Simulation summary

amorphous In-Zn oxide (In:Zn = 1:5), Zn atom (bonded to 4 O; 3.62 Å from the defect) at an O vacancy (charge +2; the missing O was bonded to 4 Zn; nearest metals Zn at 1.7 Å, Zn at 2.4 Å, Zn at 2.7 Å, Zn at 2.9 Å and In at 3.1 Å) by LAK on r2SCAN geometries (remark: such values missed their lab check; a learned potential made the glass; includes a lasting rearrangement of the glass) → nuclear quadrupole coupling constant C_Q of ⁶⁷Zn 23.1 MHz
amorphous Ga-Zn oxide (Ga:Zn = 1:2), Zn atom (bonded to 4 O; 3.11 Å from the defect) at an O vacancy (charge +2; the missing O was bonded to 1 Ga and 2 Zn; nearest metals Zn at 2.3 Å, Zn at 2.6 Å, Ga at 2.9 Å, Zn at 3.1 Å and Zn at 3.1 Å) by LAK on r2SCAN geometries (remark: such values missed their lab check; a learned potential made the glass; the sign means little, as η is near 1) → nuclear quadrupole coupling constant C_Q of ⁶⁷Zn 17.3 MHz
Ga-Zn-O in the amorphous phase (Ga:Zn at. ratio 1:5), Zn atom (bonded to 4 O; 3.90 Å from the defect) at interstitial H (charge -1; as H on metal; nearest metals Zn at 1.6 Å, Zn at 1.7 Å, Zn at 2.4 Å, Zn at 2.4 Å and Zn at 3.0 Å) by r2SCAN (remark: such values missed their lab check; a learned potential made the glass; usually not the lowest form at this charge) → nuclear quadrupole coupling constant C_Q of ⁶⁷Zn -18.7 MHz, asymmetry parameter η of the electric field gradient tensor 0.80
In-Zn-O in the amorphous phase (In:Zn at. ratio 1:2), Zn atom (neighbours O at 1.94, 1.97, 2.08 and 2.22 Å; H at 1.75 Å; nearest metal Zn at 2.81 Å; 1.75 Å from the defect) at interstitial H (charge -1; as H on metal; nearest metals Zn at 1.8 Å, In at 2.0 Å, In at 2.1 Å, Zn at 2.9 Å and Zn at 2.9 Å) by HSE06 on r2SCAN geometries (remark: such values missed their lab check; a learned potential made the glass; usually not the lowest form at this charge; includes a lasting rearrangement of the glass; the sign means little, as η is near 1) → nuclear quadrupole coupling constant C_Q of ⁶⁷Zn -14.2 MHz, asymmetry parameter η of the electric field gradient tensor 0.89
amorphous In-Ga-Zn oxide (In:Ga:Zn = 1:1:4), Zn atom (bonded to 5 O; 3.73 Å from the defect) at an O vacancy with one H 2.1 Å away (charge -1; as H on metal; the missing O was bonded to 1 Ga and 2 Zn; the metals nearest to the vacant site are Ga at 1.5 Å, Zn at 1.6 Å, Zn at 1.9 Å, Ga at 3.3 Å and Zn at 3.4 Å) by LAK on r2SCAN geometries (remark: such values missed their lab check; a learned potential made the glass; it may ionize in a larger cell; metals trap two of the electrons, and in HSE06 such forms are almost never as stable as charge +1) → nuclear quadrupole coupling constant C_Q of ⁶⁷Zn 17.5 MHz
amorphous In-Ga-Zn-O (In:Ga:Zn = 1:3:6), Zn atom (bonded to 4 O; 3.42 Å from the defect) at interstitial H (charge -1; as a hydroxyl; nearest metals Zn at 2.5 Å, Ga at 2.5 Å, Zn at 2.5 Å, Ga at 2.7 Å and Zn at 3.0 Å) by LAK on r2SCAN geometries (remark: such values missed their lab check; a learned potential made the glass; metals trap two of the electrons, and in HSE06 such forms are almost never as stable as charge +1; includes a lasting rearrangement of the glass) → nuclear quadrupole coupling constant C_Q of ⁶⁷Zn 17.0 MHz